Computed values

compound	symmetry	method	remark	result	expt.
D0a Cu3Ti	-	DFT (PBEsol)	without LO-TO splitting	top zone-centre optical mode 278 1/cm	-
BeS	P-3m1	MACE-MPA-0+D3(BJ) (machine-learned potential)	-	formation enthalpy -1.03 eV atom⁻¹	BeS (zincblende, F-43m): formation enthalpy = -56 kcal/mol (298.15 K, solution calorimetry)